Calculated properties

- Zr₃Si₃N₈ (Pm): DFT-PBE density 4.089 g/cm³, mean distance to the nearest neighbour 1.835 Å, lattice constant a 7.987 Å, lattice constant b 3.178 Å, lattice constant c 8.384 Å, β of the conventional cell 116.3 °
- TlCu₄Se₃ (P4/mmm): DFT-r2SCAN density 7.434 g/cm³, mean distance to the nearest neighbour 2.559 Å, lattice constant a 3.910 Å, lattice constant c 10.16 Å, mean distance from the Tl site to its 8 nearest neighbours 3.431 Å; vs experiment: a = 3.975, c = 9.834 Å
- Ag2Cu3Al3 (P-6m2): DFT-PBE density 6.405 g/cm³, mean distance to the nearest neighbour 2.527 Å, lattice constant a 4.313 Å, lattice constant c 7.841 Å, mean distance from the Ag site to its 11 nearest neighbours 2.689 Å
- InGa₂P₂Bi (P3m1): DFT-PBEsol density 5.715 g/cm³, mean distance to the nearest neighbour 2.434 Å, lattice constant a 4.150 Å, lattice constant c 10.23 Å, mean distance from the P site to its 4 nearest neighbours 2.475 Å
- ordered In₀.₈Al₀.₂Sb (R3m): DFT-PBE density 5.168 g/cm³, mean distance to the nearest neighbour 2.815 Å, lattice constant a 4.636 Å, lattice constant c 56.71 Å, mean distance from the Sb site to its 4 nearest neighbours 2.839 Å
- LiTaS₃ (Amm2): DFT-PBEsol density 4.188 g/cm³, mean distance to the nearest neighbour 2.291 Å, lattice constant a 4.586 Å, lattice constant b 6.677 Å, lattice constant c 7.358 Å, mean distance from the Li site to its 11 nearest neighbours 3.363 Å
- LuZnSn (Ima2): DFT-PBEsol density 9.337 g/cm³, mean distance to the nearest neighbour 2.720 Å, lattice constant a 4.400 Å, lattice constant b 8.436 Å, lattice constant c 6.882 Å, mean distance from the Lu site to its 12 nearest neighbours 3.220 Å
- ordered Zn₀.₂₅Cd₀.₇₅S (Cm), P1 configuration, 46% heteroatomic pairs: DFT-r2SCAN density 4.620 g/cm³, mean distance to the nearest neighbour 2.429 Å, lattice constant a 13.29 Å, lattice constant b 8.142 Å, lattice constant c 9.675 Å, β of the conventional cell 133.2 °